DFT results

Within r2SCAN, Pb4SnSe2Te3(100) in I4mm (6.7 Å film) is found to have an electron affinity χ of 4.03 eV.

Within PET-MAD-S 1.6 (machine-learned potential), IrIn3(010) in Pnma (4.2 Å film) is found to have a surface energy of 0.98 J/m².

A neutral Ga antisite on the In site (Ga_In) (next to 1 As and 3 N) in InGaNAs in Cm (32-atom cell, from the pure elements) was studied in BEEF-vdW (remark: doubtful: it includes the strain energy of another functional's geometry), where its defect formation energy equals -0.33 eV.

The (110) surface of VMo in Pm-3m (6.4 Å film) was studied in HSE06, where its theoretical VBM–CBM gap equals 0.00 eV.

Within rev-vdW-DF2, Cu2VSe3S in Cm is found to have an E_form of -0.43 eV per atom.

Within LDA+U, BaMnS2O8 in R-3 is found to have a highest spin magnetic moment among all atomic sites of 4.666 μ_B.

Within rVV10, a sheet of Pt2Se3Te in Pm (3 layers) (remark: doubtful) is found to have an electron work function of 4.57 eV.

TaMo3S6Te2 in Cm was studied in r²SCAN+D3(BJ), where its ρ equals 6.305 g/cm^3, its nearest-neighbor distance averaged over all atoms equals 2.462 Å, its lattice constant a equals 26.58 Å, its b equals 3.245 Å, its c equals 5.710 Å and its conventional unit-cell parameter β equals 101.5 degrees.